Formula	Symmetry	Theory	Result
SnSi4C5	R3m	PET-OMat-S (machine-learned potential)	bulk modulus B_0 179 GPa
Pt5Pd2Zn intermetallic	I4/mmm	r2SCAN meta-GGA	a-axis lattice constant 3.900 Å; unit-cell parameter c 15.73 Å; mass density 17.40 g/cm³; mean NN distance 2.742 Å; smallest first-neighbour distance of platinum 2.736 Å; largest Pt–ligand distance in the first coordination shell 2.839 Å